We ran WC on Zr₃FeCo₂Ga₃ in P-62m and found that its net spin moment is 0.08 μ_B/atom.